Sc6S5 (scandium sulfide) (space group C2/m) by r²SCAN (remark: −1.56 eV on another face) -> adsorption energy of OH calculated with the r²SCAN functional -1.93 eV
Ba2Cu3 intermetallic (space group Cmcm), (010) facet by r²SCAN -> adsorption energy of OH calculated with the r²SCAN functional -1.74 eV, E_ads(Cl) from r2SCAN -3.02 eV, difference in adsorption energy (Cl minus OH) at the r2SCAN level -1.279 eV
Ti2Cr3Si (titanium chromium silicide) (space group P63/mmc), (0001) facet, slab: large by r²SCAN -> adsorption energy of OH calculated with the r²SCAN functional -2.70 eV
CeTe2I2 (space group C2/m), (001) facet by r²SCAN -> adsorption energy of OH calculated with the r²SCAN functional -0.21 eV, adsorption energy of OOH calculated with the r²SCAN functional 4.46 eV, r²SCAN relative adsorption energy ΔΔE_ads(OH − OOH) -4.666 eV
spinel LiTi2O4 (space group Fd-3m), (100) facet, slab: large by r²SCAN -> adsorption energy of OH calculated with the r²SCAN functional -1.50 eV
PdPtTe3 (palladium platinum telluride) (space group R-3m), (0001) facet by r²SCAN -> adsorption energy of OH calculated with the r²SCAN functional 1.23 eV, adsorption energy of OOH calculated with the r²SCAN functional 4.63 eV, r²SCAN relative adsorption energy ΔΔE_ads(OH − OOH) -3.398 eV
HfPt4Zn3 (space group Pmma), (100) surface, slab: large by r²SCAN -> adsorption energy of OH calculated with the r²SCAN functional -1.41 eV
D019 Fe3Sn (space group P63/mmc), (10-10) surface, slab: large by r²SCAN -> adsorption energy of OH calculated with the r²SCAN functional -0.55 eV
Ti4MnRu3 (space group P4/mmm), (110) surface by r²SCAN -> adsorption energy of OH calculated with the r²SCAN functional -2.28 eV, E_ads(Cl) from r2SCAN -2.52 eV, difference in adsorption energy (Cl minus OH) at the r2SCAN level -0.238 eV
Os3Te8 (space group R-3), (10-11) surface, slab: large by r²SCAN -> adsorption energy of OH calculated with the r²SCAN functional 0.21 eV, adsorption energy of OOH calculated with the r²SCAN functional 3.31 eV, r²SCAN relative adsorption energy ΔΔE_ads(OH − OOH) -3.094 eV
khatyrkite (CuAl2), (110) facet by r²SCAN -> adsorption energy of OH calculated with the r²SCAN functional -1.68 eV, adsorption energy of OOH calculated with the r²SCAN functional 2.75 eV, r²SCAN relative adsorption energy ΔΔE_ads(OH − OOH) -4.428 eV
Mo4N3 (molybdenum nitride) (space group Imm2), (110) facet, slab: large by r²SCAN -> adsorption energy of OH calculated with the r²SCAN functional -1.931 eV
pyrochlore Ca2Ir2O7, (111) facet, slab: large by r²SCAN -> adsorption energy of OH calculated with the r²SCAN functional -0.27 eV, adsorption energy of OOH calculated with the r²SCAN functional 3.25 eV, r²SCAN relative adsorption energy ΔΔE_ads(OH − OOH) -3.526 eV
Cu2Cd2In intermetallic (space group P-3m1), (01-11) facet by r²SCAN -> adsorption energy of OH calculated with the r²SCAN functional -0.05 eV, E_ads(Cl) from r2SCAN -1.11 eV, difference in adsorption energy (Cl minus OH) at the r2SCAN level -1.06 eV
Mg2PdAg intermetallic (space group P4/mmm), (001) facet by r²SCAN -> adsorption energy of OH calculated with the r²SCAN functional -1.59 eV
orthorhombic SrRuO3, (010) facet by r²SCAN -> adsorption energy of OH calculated with the r²SCAN functional -0.32 eV